Calculated properties

At the r²SCAN+SOC level, Sr6N3HI2 in P-3m1 shows a valence spin splitting of 0.00 meV, a valence spin splitting coefficient α of 0.00 eV Å, a conduction spin splitting of 0.00 meV and a conduction spin splitting coefficient α of 0.00 eV Å.
At the r²SCAN+SOC level, Ag3CuO2 in R-3m shows a valence spin splitting of 0.00 meV, a valence spin splitting coefficient α of 0.00 eV Å, a conduction spin splitting of 0.00 meV and a conduction spin splitting coefficient α of 0.00 eV Å.